Simulation summary

r²SCAN gives Sc3Ru2Al in P4/mmm a product of resistivity and electron mean free path along the c direction of 19.72 10⁻¹⁶ Ω m².
HSE06 gives Mg2Y3In in P-3m1 a density of states within about 0.2 eV of the Fermi energy of 0.639 states/eV per atom.
evGW0@r²SCAN gives AlTe in R-3m a computed minimum vertical band gap of 2.752 eV.
r²SCAN gives BaSrLuBiO6 in F-43m (remark: doubtful: the cell and its end members may not have kept one structure) a ΔE_mix vs. Fm-3m Ba2LuBiO6 and Fm-3m Sr2LuBiO6 of 2.722 meV/atom.
PBEsol predicts that ordered Sn0.5Ge0.5S2 in Cmmm has a density of states within about 0.2 eV of the Fermi energy of 0.154 states/eV per atom.
PET-OMat-S (machine-learned potential) predicts that ordered Ga0.6Al0.4P in R3m has an atomic volume of 20.9 Å^3/atom.
r²SCAN predicts that Ca2LaTaO6 in R-3 has a me* of 0.79 m_e.
PBEsol predicts that AlB in R-3m has a density of states within about 0.2 eV of the Fermi energy of 0.195 states/eV per atom, a mean Fermi velocity ⟨vF⟩ of 12.90 10⁵ m/s, a directionally averaged bare plasma frequency of 9.575 eV, a ħω_p,ab of 9.764 eV, a free-carrier plasma energy in the c direction of 9.188 eV and a directionally averaged resistivity–mean free path product of 7.681 10⁻¹⁶ Ω m².
PBEsol predicts that CaDyIr2Al in C2 has a total magnetic moment per atom of 0.97 μB per atom.
LDA predicts that NbAuIn2 in P4/mmm has an atomic volume of 18.3 Å^3/atom.
PBEsol gives Ta4GaSi in I422 a basal-plane ρλ of 23.55 10⁻¹⁶ Ω m², a product of resistivity and electron mean free path along the c direction of 8.627 10⁻¹⁶ Ω m², a Poisson's ratio νH in the Hill approximation of 0.258, a polycrystalline longitudinal sound velocity of 5.223 km/s, an aggregate shear-wave velocity VS of 2.984 km/s and an elastic-constant Debye temperature TD of 390.5 K.
PBEsol gives MgAg2SnSe4 in I-42m a lowest zone-center optical phonon frequency (negative if imaginary) of 30.15 cm^-1.